DFT results

formula; system; theory; remark; reaction energy for filling the oxygen vacancy with ½Cl2 (charge state 0 → +1, Fermi level at the CBM, negative if favorable) [eV]; reaction energy for filling the oxygen vacancy with ½Cl2 (charge state +2 → +1, Fermi level at the CBM, negative if favorable) [eV]
Cl on O's site in amorphous InGaZnO4 (cooled at 3 K/ps); at an O site originally bonded to Zn at 1.98 Å, In at 2.15 Å, In at 2.17 Å, In at 2.19 Å; HSE06 (relaxed in HSE06); "a learned potential made the glass; not checked against measurements; one site in one model"; -1.80; -1.29